DFT results

1. α-cristobalite SiO2(101) surface with 4.9 single silanol groups per nm², band of the Hf-O stretch of O bonded to Hf and Zr (mixed with the Zr-O stretch of O bonded to Hf and Zr; one mode per cell) at the reacting site after the step Zr-O-H* + HfCl4 → Zr-O-HfCl3* + HCl (earlier: ZrCl4 binds at O-H and loses Cl as HCl, then H2O replaces the grafted group's Cl with OH, releasing HCl (three times)), 1.6 nm² surface cell: DFT-PBEsol (remark: the product may have lower forms) mean length of the stretching bonds 1.953 Å